First-principles data

Calculations on CaPt2O4 (P42/mmc, tetragonal) with GGA-PBEsol yield an E_form of -1.26 eV per atom.

With r²SCAN, we obtain for Al10Si2P7 (I-4m2, tetragonal) an E_form of -0.49 eV per atom.

Calculations on Y2InH (P4/nmm) with r²SCAN yield an E_form of -0.58 eV per atom.

With r²SCAN+U, we obtain for CsCuO (I41/acd, tetragonal) an E_form of -1.12 eV per atom.